Computed values

Task: estimate the DFT (r2SCAN) result for BaAuF [P4/nmm].
Answer: average volume per atom 24.5 Å³/atom

Q: What does rev-vdW-DF2 give for SiAs<sub>2</sub>Se<sub>4</sub> [P2/m] (non-spin-polarized)?
A: The crystallographic density D<sub>x</sub> is 4.46 g cm⁻³ and the density of states at the Fermi level is 0.349 per eV per atom.

Q: What does r²SCAN+rVV10 give for the (01-18) surface plane of Ag<sub>2</sub>Sn<sub>2</sub>Te<sub>3</sub> [R-3m]?
A: The surface energy is 0.37 J/m^2.

Task: estimate the DFT (r2SCAN) result for TaIr<sub>3</sub>B<sub>4</sub> [P6<sub>3</sub>/m].
Answer: shear modulus G 100 GPa and modulus of elasticity 268 GPa